Compound, Space group, Case, Method, Result
CoAl, -, "(110) film, about 8 Å thick", DFT-PBE, N(E) within ~0.2 eV of EF 0.718 states/eV per atom
orthorhombic BeBr2, #72, "neutral vacant bromine site (VBr), 30-atom cell, Br-rich", PET-OMat-S+D3(BJ) (machine-learned potential), energy of formation 4.11 eV